Simulation summary

Ni7Cu2 (P-62m, hexagonal), neutral Ni vacancy defect (Vac_{Ni}) (12-fold site), calculated in a cell of 27 atoms by DFT (PBEsol) => density of states within about 0.4 eV of the Fermi level 1.509 states/eV per atom, spin polarisation near the Fermi level -56.06 %, net spin moment of the cell 10.78 μB, largest spin moment on one atom 0.704 μB
SnGeSi5C3 (Cm, monoclinic) by DFT (PBEsol) => density of states within about 0.4 eV of the Fermi level 0.130 states/eV per atom, energy of mixing from SnGeSi8 and SnGeC8 in the Cm structure -110.6 meV/atom
MgAuP (P3m1, trigonal), neutral Mg-on-Au antisite (Mg_{Au}) (3-fold site), calculated in a cell of 24 atoms by DFT (r2SCAN) => density of states within about 0.4 eV of the Fermi level 0.176 states/eV per atom
GaFe3N4 (P-43m) by AM05 => density of states within about 0.4 eV of the Fermi level 0.665 states/eV per atom
TaPd5Zn4 (P4/mmm, tetragonal) by r2SCAN+D3(BJ) => density of states within about 0.4 eV of the Fermi level 0.318 states/eV per atom
HfAuAg (P4/nmm, tetragonal), neutral Ag-on-Au antisite (Ag_{Au}), calculated in a cell of 24 atoms by DFT (PBEsol) => density of states within about 0.4 eV of the Fermi level 0.400 states/eV per atom
Mg2Sc2Au2AgZn (P-4m2, tetragonal), neutral Au vacancy defect (Vac_{Au}) (site 2 of 2), calculated in a cell of 32 atoms by DFT (r2SCAN) => density of states within about 0.4 eV of the Fermi level 0.527 states/eV per atom
Ti8Ta2Rh (P-1, triclinic), Nb on the Ti site (Nb_{Ti}) (next to 1 Rh, 1 Ta and 9 Ti), 1 out of 24 by DFT (r2SCAN) => density of states within about 0.4 eV of the Fermi level 1.228 states/eV per atom
Sc3Ni8In (R3m, rhombohedral) by DFT (PBEsol) => density of states within about 0.4 eV of the Fermi level 0.828 states/eV per atom
Ti5Ru4Zn (P4/mmm, tetragonal), neutral Ru vacancy defect (Vac_{Ru}) (site 2 of 2), calculated in a cell of 40 atoms by WC => density of states within about 0.4 eV of the Fermi level 0.496 states/eV per atom
Cu3AsSe4 (I-42m), Sb substituting for Cu (site 2 of 2), 1 in 12 by hybrid DFT (HSE06) => density of states within about 0.4 eV of the Fermi level 0.103 states/eV per atom
Ti2FeRh5B2 (P4/mbm), neutral Ti vacancy, 40-atom cell by DFT (r2SCAN) (remark: doubtful: the cells may be in different spin or electronic states, so their differences needn't come from the stated change) => density of states within about 0.4 eV of the Fermi level 0.550 states/eV per atom, spin polarisation near the Fermi level -5.45 %, net spin moment of the cell 20.72 μB